TiHfPbCaO6 (space group No. 6) by mBJ (remark: doubtful) -> hole eff. mass (directional harmonic avg.) 3.089 m_0
lead oxalate (space group No. 2) by LDA -> hole eff. mass (directional harmonic avg.) 1.473 m_0